| formula | space group | system | theory | ³⁵Cl NQCC [MHz] | spin density integrated over the atom's Voronoi cell [electrons] |
|---|---|---|---|---|---|
| monoclinic zirconium oxide | P21/c | Cl–vacancy complex (ClO–VO), charge +2, spin 1/2, on the O site with 3 Zr at a mean 2.09 Å and the O site with 3 Zr at a mean 2.09 Å, about C1 symmetry, nucleus: Cl with 4 Zr at 2.43 to 3.01 Å and 4 O at 2.70 to 2.77 Å, part of the defect, 3.88 Å from the atom with the most spin | DD-PBE0 on HSE06 geometries | 13.5 | 0.076 |